PBEsol run on NiAs, (11-20) film, about 7 Å thick finished: lattice constant a = 4.951 angstrom, b = 6.236 angstrom, mean nearest-neighbor separation = 2.329 angstrom, height difference Δz between the highest and lowest atoms = 5.520 angstrom